DFT-r2SCAN predicts that tetragonal Cu3Ni5 (I4/mmm) has a magnetic moment per atom of 0.3 μB/atom.

DFT-r2SCAN gives Ni8Ge3Si (Pmm2) (+1.5% uniaxial strain along [010]) a largest Ge–ligand distance in the first coordination shell of 2.634 Å and an average Poisson strain of -0.322 %.

DFT-r2SCAN gives tetragonal Ge4Si3Sn (P-4m2) (+1.6% uniaxial strain along [001], other dimensions held) a lowest optical phonon frequency at Γ (imaginary shown as negative) of 63.25 cm⁻¹.

DFT (LDA) predicts that a sheet of GeSe has a computed direct band gap of 2.485 eV.

DFT-PBE predicts that tetragonal C2PbSi (I-42d) has a computed band gap of 1.5 eV.

PBE0@PBE predicts that pyrite-type germanium dioxide (at 12 GPa) has a computed direct band gap of 4.124 eV. Measurements on GeO2 (rutile, P42/mnm) at ambient pressure find a band gap of 4.68 eV.

optB88-vdW predicts that rhombohedral C2NbTa (R-3m) has a V/N of 11 A^3/atom.

DFT-PBEsol predicts that siderite (iron carbonate) (R-3c) (+1% biaxial strain in the (11-20) plane) has a computed band gap of 0.0 eV.

DFT-PBE predicts that w-boron nitride (-1% biaxial strain in the (10-10) plane) has a lowest optical phonon frequency at Γ (imaginary shown as negative) of 472.8 cm⁻¹.

LAK predicts that Zr3GeSn2 (Cm) has an E_f of -0.4 eV per atom.

DFT-r2SCAN gives monoclinic GePt2Ru2Si3 (Pm) (-3% biaxial strain in the (001) plane) a V/N of 14 A^3/atom.

PET-OMAD-S (machine-learned potential) gives hexagonal C2HfSi (P6_3mc) (at 6 GPa) a V/N of 13 A^3/atom.

PET-OMAD-S+D3(BJ) (machine-learned potential) predicts that trigonal AsK2SbSn2 (P3m1) (+1% uniaxial strain along [1-100]) has a V/N of 31 A^3/atom.

PET-MAD-S 1.6 (machine-learned potential) gives rhombohedral Ga3In2P5 (R3m) an E_f of -0.4 eV per atom.

DFT-PBEsol gives orthorhombic GaInSeTe (Ima2) an a-axis lattice constant of 6.465 Å, a b of 8.085 Å, a unit-cell edge length c of 8.063 Å, a ρ_calc of 6.164 g/cm³ and an average nearest-neighbor distance of 2.700 Å.

DFT-PBEsol gives cubic Ba2O6SnZr (Fm-3m) (at 6 GPa) an a-axis lattice constant of 8.201 Å, a ρ_calc of 6.991 g/cm³, an average nearest-neighbor distance of 2.216 Å and a Zr-site bond length averaged over the 6 nearest neighbours of 2.057 Å.

DFT-PBEsol predicts that cubic CoHf2 (Fm-3m) has an E_f of -0.1 eV per atom.

DFT-PBEsol predicts that rhombohedral CdMgO6Sn2 (R3) (at 2.5 GPa) has a CBM effective mass of 0.23 m0.

DFT-PBE predicts that monoclinic AgCo5Cu2 (Pm) (+0.8% biaxial strain in the (100) plane) has an a-axis lattice constant of 5.115 Å, a b of 4.184 Å, a unit-cell edge length c of 5.242 Å, a ρ_calc of 9.032 g/cm³, an average nearest-neighbor distance of 2.490 Å and a shortest Ag–neighbor distance in the first coordination shell of 2.554 Å.

DFT-PBEsol gives orthorhombic Pt3Ru7 (Amm2) a largest Pt–ligand distance in the first coordination shell of 2.790 Å.

PET-OMAD-S (machine-learned potential) gives strontium carbide-I (-1.5% uniaxial strain along [110]) a lowest optical phonon frequency at Γ (imaginary shown as negative) of 178.3 cm⁻¹.

DFT-r2SCAN predicts that rhombohedral CCrSiTi (R3m) (-4.5% uniaxial strain along [0001]) has a computed band gap of 0.0 eV.

DFT (LDA) predicts that tetragonal BaIr2P2 (I4/mmm) has a computed band gap of 0.0 eV.

GLLB-SC gives monoclinic Ge8S3Se4Te (Pm) a CBM effective mass of 0.26 m0.